Computed values

gallium arsenide (GaAs), Cl_As, charge +1, spin 1/2, about C3v symmetry, nucleus: As with 4 Ga at 2.45 Å, 6.16 Å from the atom with the most spin, mean of 3 alike; r2SCAN on HSE06 geometries (remark: this charge is never the stable one; the isotropic part lacks core polarization; in a test radical the isotropic part was over 25% off the all-electron value); A_iso(⁷⁵As): 86.3 MHz; ⁷⁵As anisotropic hyperfine constant b (A∥ = a + 2b): 6.47 MHz
amorphous HfO2 with 6.7 OH per nm², reaction O-H* + HfCp2Cl2 → O-Hf(C5H5)2Cl* + HCl (HfCp2Cl2 = dichlorobis(cyclopentadienyl)hafnium) at a full inhibitor layer of bis(dimethylamino)dimethylsilane (bound by SiMe2(NMe2)2 + H* → SiC4H12N* + C2H7N; 1.7 per nm²), less one molecule per cell,, 1.19 nm² cell, gas at 10 Pa; transition-state theory on optB88-vdW//r2SCAN+rVV10 (remark: not checked against measurements; from a constrained structure, not a true saddle; one patch of a glass that a learned potential made; with estimated vibrations); activation energy for reaction out of the adsorbed state from the Arrhenius equation at 250 °C: 1.41 eV; log10(k/s⁻¹) from the adsorbed state at 250 °C: -0.2; base-10 logarithm of the reactive sticking coefficient, 250 °C: -4.0